First-principles data

| compound | symmetry | functional | result |
|---|---|---|---|
| La₂Pd₂Ga₃ | C2/m, monoclinic | r2SCAN | stiffness matrix element C11 110 GPa; stiffness matrix element C12 76.3 GPa; stiffness matrix element C13 58.5 GPa; stiffness matrix element C22 146 GPa; stiffness matrix element C23 74.0 GPa; stiffness matrix element C33 108 GPa |
| Mg₄PtCu₂ | R3̄m, rhombohedral | r2SCAN | stiffness matrix element C11 121 GPa; stiffness matrix element C12 63.5 GPa; stiffness matrix element C13 40.2 GPa; stiffness matrix element C33 110 GPa; stiffness matrix element C44 38.2 GPa; stiffness matrix element C14 -4.1 GPa |
| ordered HgTe₀.₇₅S₀.₂₅ | R3m, rhombohedral | r2SCAN+rVV10 | stiffness matrix element C11 66.9 GPa; stiffness matrix element C12 36.2 GPa; stiffness matrix element C13 33.1 GPa; stiffness matrix element C33 73.0 GPa; stiffness matrix element C44 10.4 GPa; stiffness matrix element C14 6.4 GPa |
| Sr₂MgRh₄Sb₃ | P4̄m2, tetragonal | r2SCAN | stiffness matrix element C11 132 GPa; stiffness matrix element C12 71.4 GPa; stiffness matrix element C13 90.5 GPa; stiffness matrix element C33 142 GPa; stiffness matrix element C44 41.7 GPa; stiffness matrix element C66 34.1 GPa |
| YIrSb | Pnma, orthorhombic | r2SCAN | stiffness matrix element C44 66.4 GPa; stiffness matrix element C55 57.6 GPa; stiffness matrix element C66 42.9 GPa |
| Bi₂Se₃ | C2/m, monoclinic | r2SCAN+rVV10 | stiffness matrix element C46 3.8 GPa |
| LiBeN | P2₁/c, monoclinic | r2SCAN | stiffness matrix element C44 91.6 GPa; stiffness matrix element C55 102 GPa; stiffness matrix element C66 88.1 GPa; stiffness matrix element C15 -45.3 GPa; stiffness matrix element C25 -9.3 GPa; stiffness matrix element C35 -71.2 GPa |
| MgRuGa₂ | P2₁/c, monoclinic | r2SCAN | stiffness matrix element C44 67.8 GPa; stiffness matrix element C55 51.2 GPa; stiffness matrix element C66 40.5 GPa; stiffness matrix element C15 6.6 GPa; stiffness matrix element C25 12.2 GPa; stiffness matrix element C35 23.0 GPa |
| Co(BF4)2 | C2/c | r2SCAN+U+rVV10 | stiffness matrix element C11 40.7 GPa; stiffness matrix element C12 17.0 GPa; stiffness matrix element C13 10.8 GPa; stiffness matrix element C22 19.1 GPa; stiffness matrix element C23 5.0 GPa; stiffness matrix element C33 20.3 GPa |
| AgRhF₆ | P1̄, triclinic | r2SCAN | stiffness matrix element C44 15.7 GPa; stiffness matrix element C55 29.0 GPa; stiffness matrix element C66 15.7 GPa; stiffness matrix element C14 -8.5 GPa; stiffness matrix element C15 8.7 GPa; stiffness matrix element C16 -0.4 GPa |
| C₁₅H₁₁N₃O₃ | Cc, monoclinic | r2SCAN+rVV10 | stiffness matrix element C11 41.5 GPa; stiffness matrix element C12 3.3 GPa; stiffness matrix element C13 16.7 GPa; stiffness matrix element C22 27.7 GPa; stiffness matrix element C23 12.1 GPa; stiffness matrix element C33 17.9 GPa |
| SnNb₆S₈ | P3̄, trigonal | r2SCAN | stiffness matrix element C11 164 GPa; stiffness matrix element C12 59.5 GPa; stiffness matrix element C13 65.5 GPa; stiffness matrix element C33 245 GPa; stiffness matrix element C44 71.4 GPa; stiffness matrix element C14 2.4 GPa |
| V₃Se₂S₂ | C2/m, monoclinic | r2SCAN | stiffness matrix element C11 131 GPa; stiffness matrix element C12 38.9 GPa; stiffness matrix element C13 45.0 GPa; stiffness matrix element C22 134 GPa; stiffness matrix element C23 47.7 GPa; stiffness matrix element C33 156 GPa |
| Y2Co3 | Cmce | r2SCAN | stiffness matrix element C11 114 GPa; stiffness matrix element C12 70.4 GPa; stiffness matrix element C13 76.1 GPa; stiffness matrix element C22 130 GPa; stiffness matrix element C23 71.3 GPa; stiffness matrix element C33 133 GPa |
| Mg₃Nb₂O₈ | Cmce, orthorhombic | r2SCAN | stiffness matrix element C11 196 GPa; stiffness matrix element C12 52.3 GPa; stiffness matrix element C13 77.3 GPa; stiffness matrix element C22 206 GPa; stiffness matrix element C23 76.9 GPa; stiffness matrix element C33 179 GPa |
| ordered YTe₀.₂₅Se₀.₂₅S₀.₅ | P2/m, monoclinic | r2SCAN | stiffness matrix element C46 27.9 GPa |